DFT results

Within r²SCAN, scandium aluminum silicide (ScAl2Si) (I4/mmm) (remark: without LO-TO splitting) is found to have a highest zone-center phonon frequency of 354 cm⁻¹.
Within HSEsol, TaIr2 (P2/m) is found to have a calculated band gap of 0.0 eV.
SbAlO2S (P4mm) was studied in LDA, where its volume equals 14 Å³ per atom.
Within vdW-DF3-opt1, sodium silver hafnium sulfide (NaAg3HfS4) (P-43m) is found to have a calculated band gap of 1.3 eV.
Within GGA-PBEsol, intermetallic TiAl2 (Cmmm) (biaxial ε∥ = -1%, (100) plane) is found to have a lowest optical phonon at the zone centre (negative if imaginary) of 218.8 cm⁻¹.
Within SOGGA11, Sn2GeSe3 (P3m1) (biaxial ε∥ = -1.6%, (11-20) plane) is found to have a volume of 24 Å³ per atom.
Within AM05, InGaAsBi (P3m1) (at the lattice parameters of InGaPBi) (remark: without LO-TO splitting) is found to have a highest zone-center phonon frequency of 251 cm⁻¹.
In2Te (Cmcm) was studied in MS0, where its volume equals 30 Å³ per atom.
Within HSE06, barium indium tin hydride (BaInSnH) (P3m1) is found to have a lattice constant a of 4.769 Å, a lattice constant c of 5.434 Å, a density of 5.770 g/cm³, a mean distance to the nearest neighbour of 2.374 Å and a mean distance from Ba to its 3 nearest neighbours of 2.787 Å.
Rb2MnI5Br (I4mm) was studied in MS-PBEl, where its largest spin moment on one atom equals 3.368 μB.
zirconium boride (Zr3B4) (Immm) (at the lattice parameters of Ti3B4) was studied in SG4, where its density of states within about 0.2 eV of the Fermi level equals 0.399 states/eV per atom.
indium sulfide (In2S) (Cmcm) (biaxial ε∥ = -4.5%, (001) plane) was studied in GGA-PBEsol, where its volume equals 22 Å³ per atom.
strontium zirconium lead oxide (Sr2ZrPbO6) (P2_1/c) was studied in GGA-PBEsol, where its mean electron effective mass equals 0.48 electron masses.
Within PET-MAD-S 1.6 (machine-learned potential), intermetallic RuPtAgAl3 (Amm2) is found to have a shear modulus (Hill average) of 64.85 GPa, a Young's modulus (Hill average) of 170.7 GPa, a Poisson's ratio (Hill average) of 0.316, a longitudinal speed of sound in a polycrystal of 5.166 km/s, a transverse speed of sound in a polycrystal of 2.679 km/s and an elastic Debye temperature of 363.1 K.
Within PET-MAD-S 1.6 (machine-learned potential), Ga2AlN2Sb (P3m1) is found to have a formation energy of -0.6 eV per atom.
intermetallic Ta4WMoAg2 (Amm2) (at the lattice parameters of Ta4WMoRu2) was studied in GGA-PBEsol, where its electron-phonon coupling constant λ equals 0.618 and its electrons' mean free path at 300 K equals 3.415 nm.